DFT results

Task: estimate the HSE06 hybrid DFT result for AcTaO<sub>4</sub> [Cmc2<sub>1</sub>].
Answer: theoretical least direct gap 4.84 eV

Task: estimate the HSE06 hybrid DFT result for winstanleyite (TiTe<sub>3</sub>O<sub>8</sub>) (no spin).
Answer: theoretical least direct gap 4.18 eV and density 5.39 g/cm³
Measurements on TiTe3O8 (winstanleyite, Ia-3) find a density of 5.57 g/cm³ (measured specific gravity).

Q: What does r2SCAN meta-GGA give for Rb<sub>4</sub>K<sub>3</sub>NaO<sub>4</sub> [P-43m]?
A: The theoretical least direct gap is 1.99 eV.

Q: What does HSE06 hybrid DFT give for CuScSeS [C2/m]?
A: The theoretical least direct gap is 1.77 eV.